DFT results

Task: estimate the r²SCAN result for the (100) surface of Ba₅Si₈O₂₁ [C2/c, #15] (O-terminated, with Ba beneath, from the bulk band edges).
Answer: electron affinity 1.25 eV

Q: What does r²SCAN give for the (101) surface of ZrCuSiAs-type LaMnAsO (La-terminated, with MnO beneath, from the bulk band edges)?
A: The electron affinity is 1.68 eV.

Task: estimate the HSE result for the (010) surface of Cu₂CdSnTe₃S [Cm, #8] (Cu-terminated, with 2 Te beneath, from the bulk band edges).
Answer: electron affinity 4.95 eV

Q: What does HSE give for the (100) surface of Al₂TeO₆ [P4₂/mnm, #136] (terminated by 3 O, with Al₂Te beneath, from the bulk band edges)?
A: The electron affinity is 5.46 eV.